HSE06 hybrid DFT gives a (010)-oriented surface of orthorhombic ordered InAs₀.₇₅P₀.₂₅ in Pmm2, orthorhombic (InAs-terminated, with InAs and InAs beneath, from the bulk band edges) a VBM depth below vacuum of 5.23 eV. r2SCAN meta-GGA gives the (011) surface of Na2TeO3 in P21/c (ending in O over Te, from the bulk band edges) a VBM depth below vacuum of 5.40 eV.